rev-vdW-DF2 run on amorphous SiO2 with 4.1 OH per nm², band of the O-H stretch of hydrogen-bonded OH bonded to Si (the higher in wavenumber of 2 such; one mode per cell) at the reacting site before the step (O)2Hf(NEtMe)2* + H2O → (O)2Hf(NEtMe)(OH)* + HNEtMe (earlier: Hf(NEtMe)4 binds at O-H and loses NEtMe as HNEtMe, then the grafted group loses NEtMe as HNEtMe to another O-H), 1.5 nm² cell (remark: not checked against measurements; one small patch, and a learned potential made the glass) finished: IR intensity per cell with the field normal to the surface = 1.9 km/mol